{"formula": "Al3Hf", "sg": "I4/mmm", "case": "Cl on Al's site, the 2b Al site, D022 structure", "xc": "PBEsol", "remark": "not checked against measurements", "formation energy relative to the most stable Cl site in the extreme Al-rich limit, where a native defect has zero formation energy [eV]": 0.46, "formation energy relative to the most stable Cl site in the extreme Hf-rich limit, where a native defect has zero formation energy [eV]": 0.00, "formation energy above that of the most favorable Cl site, for chemical potentials at the middle of their allowed range [eV]": 0.00}